DFT results

amorphous Si3N4 with 4.3 NH2 and 4.3 NH per nm², reaction MoO2Br2 → MoO2Br2* (in which the surface's Si-N bond parts), 1.16 nm² cell, gas at 10 Pa by transition-state theory on HSE06-D3(BJ)//r²SCAN+rVV10 (remark: r2SCAN+rVV10 missed its lab check on sticking probabilities; its edge-sharing tetrahedra may be unusually reactive; one patch of a glass that a learned potential made; the product can fall back, so it assumes a further step that takes 1 s; the slab has a lower form; with estimated vibrations) => log10 of the site-normalized net reaction rate in s⁻¹ at 150 °C, with competing channels neglected -1.7, log10 of the site-normalized net reaction rate in s⁻¹ at 250 °C, with competing channels neglected 0.1, log10 of the site-normalized net reaction rate in s⁻¹ at 350 °C, with competing channels neglected -0.3, log10 of the site-normalized net reaction rate in s⁻¹ at 450 °C, with competing channels neglected -2.0
bare Ru(0001), reaction HfCp(NMe2)3 → Hf(C5H5)(NMe2)2* + NMe2* (HfCp(NMe2)3 = (cyclopentadienyl)tris(dimethylamido)hafnium) at a full inhibitor layer of butylamine (bound by BuNH2 → C4H10N* + ½ H2; 2.5 per nm²), 1.57 nm² cell, gas at 10 Pa by transition-state theory on optB88-vdW//r²SCAN+rVV10 (remark: not checked against measurements; an unconfirmed saddle; the inhibitors move aside, over an unknown barrier; the product can fall back, so it assumes a further step that takes 1 s; with estimated vibrations) => log10 of the site-normalized net reaction rate in s⁻¹ at 150 °C, with competing channels neglected -23.1, log10 of the site-normalized net reaction rate in s⁻¹ at 250 °C, with competing channels neglected -20.4, log10 of the site-normalized net reaction rate in s⁻¹ at 350 °C, with competing channels neglected -20.2
amorphous SiO2 with 4.1 OH per nm², reaction [C4H12NSi]* + Mo(CO)6 → [C4H12NSi]Mo(CO)5* + CO at a full inhibitor layer of bis(dimethylamino)dimethylsilane (bound by SiMe2(NMe2)2 + H* → SiC4H12N* + C2H7N; 2.1 per nm²), less one molecule per cell,, 1.45 nm² cell, gas at 10 Pa by transition-state theory on optB88-vdW//r²SCAN+rVV10 (remark: not checked against measurements; an unconfirmed saddle; one patch of a glass that a learned potential made; the reference layer relaxed to a lower form; the slab has a lower form; with estimated vibrations) => log10 of the site-normalized net reaction rate in s⁻¹ at 150 °C, with competing channels neglected -12.7, log10 of the site-normalized net reaction rate in s⁻¹ at 250 °C, with competing channels neglected -10.2, log10 of the site-normalized net reaction rate in s⁻¹ at 350 °C, with competing channels neglected -8.5
m-ZrO2(-111) hydroxylated with 4.5 bridging OH nm⁻², reaction [C6H5N]H* + MoO2Cl2 → [C6H5N]MoO2Cl* + HCl at a full inhibitor layer of aniline (bound by aniline + OH* → C6H6N* + H2O; 2.3 per nm²), less one molecule per cell,, cell footprint 1.33 nm², gas pressure set to 10 Pa by transition-state theory on r²SCAN+rVV10 (remark: not checked against measurements; an upper limit; with estimated vibrations) => log10 of the site-normalized net reaction rate in s⁻¹ at 250 °C, with competing channels neglected 4.2, log10 of the site-normalized net reaction rate in s⁻¹ at 400 °C, with competing channels neglected 4.2, log10 of the site-normalized net reaction rate in s⁻¹ at 550 °C, with competing channels neglected 4.1
OH-terminated amorphous HfO2 (6.7 OH nm⁻²), reaction O-[C8H11O2Si]* + Hf(NMe2)4 → O-Hf(NMe2)3* + [C8H11O2Si]NMe2* (Hf(NMe2)4 = tetrakis(dimethylamido)hafnium) at a full inhibitor layer of trimethoxy(phenyl)silane (bound by SiPh(OMe)3 + H* → SiC8H11O2* + CH4O; 2.5 per nm²), cell footprint 1.19 nm², gas pressure set to 10 Pa by transition-state theory on rev-vdW-DF2//r²SCAN+rVV10 (remark: not checked against measurements; from a constrained structure, not a true saddle; one patch of a glass that a learned potential made; the final products' energy is unknown; with estimated vibrations) => log10 of the site-normalized net reaction rate in s⁻¹ at 150 °C, with competing channels neglected -56.2, log10 of the site-normalized net reaction rate in s⁻¹ at 250 °C, with competing channels neglected -47.0, log10 of the site-normalized net reaction rate in s⁻¹ at 350 °C, with competing channels neglected -40.7
clean W(110) surface, reaction Si2Cl6 → Si2Cl6* (between the inhibitors) at a full inhibitor layer of (dimethylamino)trimethylsilane (bound by SiMe3(NMe2) → SiC5H14N* + ½ H2; 2.0 per nm²), cell footprint 1.48 nm², gas pressure set to 10 Pa by transition-state theory on rev-vdW-DF2//r²SCAN+rVV10 (remark: not checked against measurements; from a constrained structure, not a true saddle; other bonds change too; the inhibitors move aside, over an unknown barrier; the top may be a constrained point on the way into the layer; with estimated vibrations) => log10 of the site-normalized net reaction rate in s⁻¹ at 250 °C, with competing channels neglected -10.4, log10 of the site-normalized net reaction rate in s⁻¹ at 400 °C, with competing channels neglected -8.3, log10 of the site-normalized net reaction rate in s⁻¹ at 550 °C, with competing channels neglected -6.9
bare (100) face of TiN, reaction [C2F3O2]* + Ru(EtCp)2 → EtCp* + [C2F3O2]Ru(EtCp)* (Ru(EtCp)2 = bis(ethylcyclopentadienyl)ruthenium) at a full inhibitor layer of CF3COOH (bound by CF3COOH → C2O2F3* + ½ H2; 5.6 per nm²), cell footprint 1.78 nm², gas pressure set to 10 Pa by transition-state theory on optB88-vdW//r²SCAN+rVV10 (remark: not checked against measurements; from a constrained structure, not a true saddle; the final products' energy is unknown; with estimated vibrations) => log10 of the site-normalized net reaction rate in s⁻¹ at 150 °C, with competing channels neglected -82.1, log10 of the site-normalized net reaction rate in s⁻¹ at 250 °C, with competing channels neglected -66.6, log10 of the site-normalized net reaction rate in s⁻¹ at 350 °C, with competing channels neglected -56.0
bare Pt(111), reaction MoCl5 → MoCl5* (between the inhibitors) at a full inhibitor layer of trimethoxy(propyl)silane (bound by Si(nPr)(OMe)3 → SiC6H15O3* + ½ H2; 1.8 per nm²), 1.67 nm² cell, gas at 10 Pa by transition-state theory on r²SCAN+rVV10 (remark: not checked against measurements; from a constrained structure, not a true saddle; the adsorbed precursor is ionized, so this holds only at about one per cell; the inhibitors move aside, over an unknown barrier; the product can fall back, so it assumes a further step that takes 1 s; the top may be a constrained point on the way into the layer; with estimated vibrations) => log10 of the site-normalized net reaction rate in s⁻¹ at 250 °C, with competing channels neglected 2.7, log10 of the site-normalized net reaction rate in s⁻¹ at 400 °C, with competing channels neglected -0.4, log10 of the site-normalized net reaction rate in s⁻¹ at 550 °C, with competing channels neglected -2.8
bare Cu(111), reaction [CH3O3S]* + Ru(EtCp)2 → EtCp* + [CH3O3S]Ru(EtCp) (Ru(EtCp)2 = bis(ethylcyclopentadienyl)ruthenium) at a full inhibitor layer of methanesulfonic acid (bound by MeSO3H → CH3SO3* + ½ H2; 5.4 per nm²), 1.48 nm² cell, gas at 10 Pa by transition-state theory on r²SCAN+rVV10 (remark: not checked against measurements; a higher saddle may lie on the way; a surface atom is drawn up, over an unknown barrier; an inhibitor lifts off the surface, over an unknown barrier; from a constrained structure, not a true saddle; the reference layer relaxed to a lower form; the true top may be higher; with estimated vibrations) => log10 of the site-normalized net reaction rate in s⁻¹ at 150 °C, with competing channels neglected -41.5, log10 of the site-normalized net reaction rate in s⁻¹ at 250 °C, with competing channels neglected -33.7, log10 of the site-normalized net reaction rate in s⁻¹ at 350 °C, with competing channels neglected -28.3
clean Mo(110) surface, reaction MoO2Cl2 → MoO2Cl* + Cl* at a full inhibitor layer of methanesulfonic acid (bound by MeSO3H → CH3SO3* + ½ H2; 5.9 per nm²), cell footprint 1.54 nm², gas pressure set to 10 Pa by transition-state theory on optB88-vdW//r²SCAN+rVV10 (remark: not checked against measurements; from a constrained structure, not a true saddle; includes a rearrangement of the surface; the inhibitors move aside, over an unknown barrier; the product can fall back, so it assumes a further step that takes 1 s; the top may be a constrained point on the way into the layer; with estimated vibrations) => log10 of the site-normalized net reaction rate in s⁻¹ at 250 °C, with competing channels neglected -16.1, log10 of the site-normalized net reaction rate in s⁻¹ at 400 °C, with competing channels neglected -15.7, log10 of the site-normalized net reaction rate in s⁻¹ at 550 °C, with competing channels neglected -15.4
OH-terminated amorphous Al2O3 (7.2 OH nm⁻²), reaction Mo(CO)6 → Mo(CO)5* + CO at a full inhibitor layer of hexanethiol (bound by HexSH + OH* → C6H13S* + H2O; 4.5 per nm²), less one molecule per cell,, cell footprint 1.11 nm², gas pressure set to 10 Pa by transition-state theory on r²SCAN+rVV10 (remark: not checked against measurements; from a constrained structure, not a true saddle; one patch of a glass that a learned potential made; the slab has a lower form; with estimated vibrations) => log10 of the site-normalized net reaction rate in s⁻¹ at 150 °C, with competing channels neglected -25.8, log10 of the site-normalized net reaction rate in s⁻¹ at 250 °C, with competing channels neglected -20.9, log10 of the site-normalized net reaction rate in s⁻¹ at 350 °C, with competing channels neglected -17.6
OH-terminated amorphous Ta2O5 (4.7 OH nm⁻²), reaction O-H* + Hf(OiPr)4 → O-Hf(OiPr)3* + iPrOH (Hf(OiPr)4 = tetraisopropoxohafnium), cell footprint 1.27 nm², gas pressure set to 10 Pa by transition-state theory on HSE06-D3(BJ)//r²SCAN+rVV10 (remark: r2SCAN+rVV10 missed its lab check on sticking probabilities; an upper limit; no saddle was found; one patch of a glass that a learned potential made; the adsorbed molecule has a nearly broken bond; the path is probably at a poor site; the slab has a lower form) => log10 of the site-normalized net reaction rate in s⁻¹ at 150 °C, with competing channels neglected 4.1, log10 of the site-normalized net reaction rate in s⁻¹ at 250 °C, with competing channels neglected 4.1, log10 of the site-normalized net reaction rate in s⁻¹ at 350 °C, with competing channels neglected 4.0, log10 of the site-normalized net reaction rate in s⁻¹ at 450 °C, with competing channels neglected 4.0